Simulation summary

crystal, space group, method, total magnetic moment per atom [μB per atom]
Ta2Ir3B5, Imm2, r2SCAN meta-GGA, 0.0
Ra2Pd2PtTl, Cm, r2SCAN meta-GGA, 0.0